When NiAl(110) on AlF3(11−20) (rhombohedral trifluoride structure) is calculated with r²SCAN+rVV10 with HSE06 band edges, the barrier height ΦBn is 2.50 eV.